Within MACE-MPA-0+D3(BJ) (machine-learned potential), CF₅NS₂ (P1̄) (remark: without LO-TO splitting) is found to have a top optical phonon of 1920 cm-1. Within GGA-PBEsol, LuYTa₂O₈ (P2) (at the lattice parameters of LaYTa₂O₈) (remark: without LO-TO splitting) is found to have a top optical phonon of 768 cm-1. SrPtGa2 (R-3m) was studied in PET-OMat-S (machine-learned potential) (remark: without LO-TO splitting), where its top optical phonon equals 175 cm-1. Sn₃GeS₂Se₆ (P3m1) (-1.2% uniaxial strain parallel to [11̄00]) was studied in SevenNet-0+D3(BJ) (machine-learned potential) (remark: without LO-TO splitting), where its top optical phonon equals 279 cm-1.